Calculated properties

| crystal | space group | case | functional | remark | result |
|---|---|---|---|---|---|
| WTa$_5$ | C2/m | - | HSE06 hybrid DFT | - | atomic volume 18 Å³ per atom |
| CuPt-ordered AlInP$_2$ | - | biaxially strained by -1% in the (0001) plane | GFN1-xTB (tight binding) | - | strain energy per atom 2.027 meV per atom; mean biaxial stress (tension positive) -1.379 GPa |
| sodium cadmium orthophosphate (NaCdPO$_4$) | I$\bar{4}$ | biaxially strained by -1.5% in the (100) plane | r2SCAN meta-GGA | - | lowest zone-center optical phonon frequency (negative if imaginary) 99.14 cm^-1; mean high-frequency relative permittivity 2.468; directionally averaged long-wavelength refractive index 1.571 |
| ordered YHf0.5Ti0.5NO2 | C2 | - | DFT (PBEsol) | - | B$_0$ 188 GPa |
| NbTaAu$_5$AgS$_8$ | P$\bar{4}$m2 | - | HSE06 hybrid DFT | - | calculated energy band gap 1.6 eV |
| zinc monoselenide (ZnSe) | P6$_4$22 | - | Stillinger-Weber (force field) | - | Γ-point frequency of the computational cell's topmost phonon branch 281.6 cm^-1 |
| BiInSb$_2$O$_6$ | Pc | - | SevenNet-l3i5 (machine-learned potential) | doubtful: the cell and its end members may not have kept one structure | alloy formation enthalpy from the Pna21 parent compounds BiSbO$_3$ and InSbO$_3$ 15.44 meV per atom |
| TiHf$_3$Se$_8$ | P1 | - | MS0 | - | atomic volume 23 Å³ per atom |
| Sr2AgO2I | R-3m | on the lattice of Sr2AgO2Br | PET-MAD-S 1.6 (machine-learned potential) | - | lowest zone-center optical phonon frequency (negative if imaginary) 57.73 cm^-1 |
| Zn$_6$Mo | Fm$\bar{3}$m | - | r2SCAN meta-GGA | - | electron-phonon coupling constant λ 0.429; average distance an electron travels between collisions at 300 K 12.99 nm |
| LuLaCs$_2$S$_4$ | P$\bar{3}$m1 | - | r²SCAN+D3(BJ)-ATM | - | static dielectric constant ε$_0$ 12 |
| SnMnSrSb | Cmcm | - | r2SCAN meta-GGA | - | formation enthalpy -0.5 eV atom⁻¹ |
| Sc2GaN3 | I4/mmm | at 6 GPa | M11 | - | calculated minimum vertical band gap 6.979 eV |
| GaIrTiBa | F$\bar{4}$3m | - | DFT (PBEsol) | - | formation enthalpy 0.1 eV atom⁻¹ |
| Sn$_3$RhCa | I4mm | - | r2SCAN meta-GGA | - | room-temperature resistivity 36 μΩ cm |
| LaLiSTe | P3m1 | - | LDA+SOC | - | CBM effective mass 0.84 m_e |
| B$_2$PAs | P$\bar{4}$m2 | (100) biaxial strain, ε$_∥$ = +1.5%, ε$_⊥$ = 0 | DFT (PBEsol) | - | lowest zone-center optical phonon frequency (negative if imaginary) 246.0 cm^-1 |
| Sn$_2$LaBaGe$_2$ | P$\bar{3}$m1 | - | PET-OMat-S (machine-learned potential) | - | G$_{Hill}$ 18.49 GPa; Young's modulus E in the Hill approximation 48.38 GPa; elastic constant C$_{11}$ 66.79 GPa; elastic constant C$_{12}$ 39.64 GPa; elastic constant C$_{13}$ 29.32 GPa; elastic constant C$_{33}$ 54.22 GPa |
| CdK$_2$F$_6$ | Fm$\bar{3}$m | - | PET-MAD-S 1.6 (machine-learned potential) | - | B$_0$ 21 GPa |
| Al$_2$CaBa$_2$As$_4$ | C2/m | - | PET-OMAD-S (machine-learned potential) | - | atomic volume 26 Å³ per atom |
| KRhTe2 | P-3m1 | - | DFT (PBEsol) | without LO-TO splitting | ω$_{max}$(Γ) 206 cm^-1 |
| W$_3$Ge$_5$As | C2 | - | DFT (PBEsol) | without LO-TO splitting | ω$_{max}$(Γ) 251 cm^-1 |
| CrV$_7$ | P$\bar{4}$m2 | - | SevenNet-0 (machine-learned potential) | - | transverse elastic wave velocity in the polycrystal 2.518 km/s; elastic Debye temperature θ$_D$ 358.2 K |
| CuAuBa$_2$ | R3m | - | HSE06 hybrid DFT | - | elastic constant C$_{13}$ 7.62 GPa; elastic constant C$_{33}$ 22.46 GPa; elastic constant C$_{44}$ 4.30 GPa; ν (Hill average) 0.308; polycrystalline longitudinal elastic wave velocity v$_l$ 2.249 km/s; transverse elastic wave velocity in the polycrystal 1.184 km/s |